Simulation summary

Within ωB97X-D3(BJ), the transition state of the gas-phase protolysis Hf(N(CH3)2)4 + H2O2 → Hf(N(CH3)2)3(OOH) + HN(CH3)2 (singlet-state reaction) is found to have an unsigned imaginary frequency νi of 705 cm^-1 and a Hirshfeld charge of the first reactant fragment of 0.10 e. the TS of the protolysis MoF5(g) + HN(CH3)2(g) → Mo(N(CH3)2)F4(g) + HF(g) (via the spin-doublet route) was studied in ωB97X-D3(BJ), where its unsigned imaginary frequency νi equals 219 cm^-1, its Hirshfeld charge of the first reactant fragment equals -0.14 e and its fragment spin population of reactant 1 equals 0.98. Within ωB97X-D3(BJ), the saddle point for the gas-phase Ta(CH3)3Cl2 + CH3CH2OH → Ta(CH3CH2O)(CH3)3Cl + HCl protonolysis reaction (singlet-state reaction) is found to have an unsigned imaginary frequency νi of 707 cm^-1 and a Hirshfeld charge of the first reactant fragment of -0.11 e. Within ωB97X-D3(BJ), the transition state of the gas-phase oxidative addition Rh(acac) + HF → RhH(acac)F (triplet path; acac: acetylacetonate) is found to have an unsigned imaginary frequency νi of 1055 cm^-1, a Hirshfeld charge of the first reactant fragment of 0.21 e and a fragment spin population of reactant 1 of 1.97.